Simulation summary

formula & symmetry & functional & hole conductivity effective mass (directional harmonic mean) [m_e] \\
\hline
AgAlTiS₄ & C2 & rSCAN & 1.152 \\